Calculated properties

According to GFN1-xTB (tight binding), ordered Si₀.₅Ge₀.₃Sn₀.₂ [R3m] ((0001) plane strained biaxially by +1.5%, remaining dimensions unchanged) has a total energy per atom referenced to zero strain of 4.793 meV atom⁻¹ and a ⟨σ∥⟩ (tension positive) of 2.029 GPa.
According to DFT (r2SCAN), Ti2MoPtSi4 [Pm] (+2% biaxial strain in the (001) plane) has a total energy per atom referenced to zero strain of 4.601 meV atom⁻¹ and a ⟨σ∥⟩ (tension positive) of 1.198 GPa.
According to rVV10, β-MgCl₂ ((0001) plane strained biaxially by +1.5%, remaining dimensions unchanged) has a calculated energy gap of 4.9 eV. In the lab, unstrained MgCl2 (R-3m) shows a band gap of 9.2 eV.
At the HSEsol level, a 2D slab of ordered GaSe₀.₇₅S₀.₂₅ (in-plane strain: -1%, biaxial) shows a calculated lowest direct bandgap of 3.277 eV.
According to DFT (PBEsol), InGaP2 [P-4m2] (on the lattice of InGaAs2) (remark: doubtful) has a C44 of 44.19 GPa, a ν_VRH of 0.147, a polycrystalline longitudinal sound velocity of 4.666 km/s, a polycrystalline transverse sound velocity of 3.003 km/s and a Debye temperature (elastic) of 334.1 K.
According to GFN1-xTB (tight binding), ordered MoS₀.₂₅Se₁.₇₅ [Cm] (at a pressure of 4 GPa) has a mh* (harmonic average over directions) of 0.941 m₀.
At the DFT (PBEsol) level, Al4 In1 N6 P1 [P3m1] (remark: doubtful: it includes the strain energy of another functional's geometry) shows a formation energy per atom of -0.8 eV/atom.
At the DFT (PBEsol) level, GeSb2Se2Te2 [Imm2] (at 2 GPa) shows a volume of 27 Å³ per atom.
According to SevenNet-0 (machine-learned potential), ordered SbTe₀.₅Se₀.₅ [R3̄m] (remark: doubtful: it relaxed to a cell whose proportions differ from the given one's by over 8%; without LO-TO splitting) has a top zone-centre optical mode of 109 cm^-1.
At the WC level, magnesium tin nitride (MgSnN₂) [P3m1] shows a volume of 14 Å³ per atom.
At the MACE-MPA-0 (machine-learned potential) level, manganese zinc telluride (MnZnTe₂) [P6̄m2] shows a C44 of 12.40 GPa, a ν_VRH of 0.384, a polycrystalline longitudinal sound velocity of 3.167 km/s, a polycrystalline transverse sound velocity of 1.376 km/s and a Debye temperature (elastic) of 149.2 K.
At the DFT (PBEsol) level, niobium vanadium oxide (NbVO₄) [I4₁md] shows a near-Fermi-level density of states (DOS, window half-width ≈ 0.4 eV) of 0.407 states/eV per atom, a spin polarization around the Fermi energy of 76.52 % and a maximum local spin moment of 1.621 Bohr magnetons.
According to DFT (PBEsol), indium phosphide (InP) (biaxially strained by +1% in the (001) plane) has a softest optical mode frequency at q = 0 (negative if unstable) of 293.5 cm^-1.
At the DFT (PBEsol) level, V6GaSn [Pm-3] (no spin) shows a near-Fermi-level density of states (DOS, window half-width ≈ 0.2 eV) of 1.772 states/eV per atom and a relative energy vs. FM start of 3.10 meV per V atom.
At the PET-OMat-S (machine-learned potential) level, Cu5NiSn2 [Pmm2] (-1.2% uniaxial strain along [001]) shows a total energy per atom referenced to zero strain of 0.476 meV atom⁻¹ and a uniaxial stress (+ tensile, − compressive) of -0.883 GPa.
At the PBE+D3(BJ) level, F8 P1 Ta1 [Cmmm] shows a formation energy per atom of -2.5 eV/atom.